| crystal | symmetry | theory | remark | result |
|---|---|---|---|---|
| In2N3Y | P-3m1 | DFT (r2SCAN) | - | lowest optical phonon at the zone centre (negative if imaginary) 101.2 cm⁻¹; mean electronic relative permittivity 8.425; long-wavelength refractive index (mean over directions) 2.903 |
| Hf2NiSi4Ti | Pm | MACE-MPA-0 (machine-learned potential) | - | lowest optical phonon at the zone centre (negative if imaginary) 85.77 cm⁻¹ |
| AsIn2P | P-4m2 | revTPSS | - | lowest optical phonon at the zone centre (negative if imaginary) 53.76 cm⁻¹ |
| CuAgI2 | P-4m2 | DFT (PBEsol) | - | lowest optical phonon at the zone centre (negative if imaginary) 38.28 cm⁻¹ |
| L12 Fe3Pt | Pm-3m | DFT (PBEsol) | - | lowest optical phonon at the zone centre (negative if imaginary) 137.3 cm⁻¹ |
| Cu2Ni | Fm-3m | DFT (PBEsol) | - | lowest optical phonon at the zone centre (negative if imaginary) 191.9 cm⁻¹ |
| Ga2TeSe | R3m | optB88-vdW | - | lowest optical phonon at the zone centre (negative if imaginary) 52.52 cm⁻¹ |
| BaOSSr | P4/mmm | DFT (PBE) | - | lowest optical phonon at the zone centre (negative if imaginary) -163.9 cm⁻¹ |
| CdRh2O4 | Fd-3m | DFT (PBE) | - | lowest optical phonon at the zone centre (negative if imaginary) 115.5 cm⁻¹; birefringence (extraordinary less ordinary index) 0.000 |
| AuCr2GaO4 | C2/m | DFT (PBEsol) | not the ground state | lowest optical phonon at the zone centre (negative if imaginary) 54.82 cm⁻¹ |
| BaSrPb2O6 | P4/mmm | SevenNet-l3i5 (machine-learned potential) | - | lowest optical phonon at the zone centre (negative if imaginary) -94.85 cm⁻¹ |
| CHgPd3 | Pm-3m | DFT (PBE) | - | lowest optical phonon at the zone centre (negative if imaginary) 88.75 cm⁻¹ |